SnAu₃Ag(110) slab [C2/c], 9.1 Å film by OFR2 -> N(E) within ~0.2 eV of EF 0.263 states/eV per atom
Cu₈Au(110) slab [I4/mmm], 10.9 Å film by PBEsol (remark: doubtful) -> N(E) within ~0.2 eV of EF 0.350 states/eV per atom
VTiO₃ [P2₁/m] by LDA -> N(E) within ~0.2 eV of EF 0.517 states/eV per atom, highest spin magnetic moment among all atomic sites 0.000 μ_B
GaPt₂Mg [P6₃/mmc] by HSE06 -> N(E) within ~0.2 eV of EF 0.270 states/eV per atom